With WC, we obtain for intermetallic MgCd2Bi2 (P-3m1) a V/N of 28.2 Å^3/atom.
Calculations on Rh2ZnAl (Fm-3m) with SOGGA11 yield a minimum optical phonon frequency ω_min at the Γ point (imaginary modes negative) of 179.8 cm-1.